Calculated properties

Calculations on Al_i in orthorhombic Al3Ni intermetallic (Pnma, #62) (interstitial void site, not a split interstitial, lowest-energy configuration found) with PBEsol + dilute-defect thermodynamics with r2SCAN vibrations (remark: not checked against measurements) yield a log10 of the equilibrium concentration per lattice site at 400 °C (stoichiometric crystal) of -17.0, a log10 of the equilibrium concentration per lattice site at 400 °C (0.2 at.% excess Al) of -15.5 and a log10 of the equilibrium concentration per lattice site at 400 °C (0.2 at.% excess Ni) of -18.2. Calculations on Al vacancy in Al3Hf (I4/mmm) (site of multiplicity 4 and symmetry -4m2, D022 structure) with PBEsol + dilute-defect thermodynamics with r2SCAN vibrations (remark: the same calculation in r2SCAN missed its lab check on diffusion in compounds) yield a log10 of the equilibrium concentration per lattice site at 400 °C (stoichiometric crystal) of -19.5, a log10 of the equilibrium concentration per lattice site at 400 °C (0.2 at.% excess Al) of -22.0 and a log10 of the equilibrium concentration per lattice site at 400 °C (0.2 at.% excess Hf) of -17.9. With PBEsol + dilute-defect thermodynamics with r2SCAN vibrations, we obtain for Al_Y in hexagonal Al3Y intermetallic (P63/mmc, #194) (remark: not checked against measurements) a log10 of the equilibrium concentration per lattice site at 400 °C (stoichiometric crystal) of -11.5, a log10 of the equilibrium concentration per lattice site at 400 °C (0.2 at.% excess Al) of -2.7 and a log10 of the equilibrium concentration per lattice site at 400 °C (0.2 at.% excess Y) of -24.9. With PBEsol + dilute-defect thermodynamics with r2SCAN vibrations, we obtain for Al vacancy in Al3Ti (I4/mmm) (site of multiplicity 4 and symmetry -4m2, D022 structure) (remark: the same calculation in r2SCAN missed its lab check on diffusion in compounds) a log10 of the equilibrium concentration per lattice site at 400 °C (stoichiometric crystal) of -18.6, a log10 of the equilibrium concentration per lattice site at 400 °C (0.2 at.% excess Al) of -20.2 and a log10 of the equilibrium concentration per lattice site at 400 °C (0.2 at.% excess Ti) of -16.9.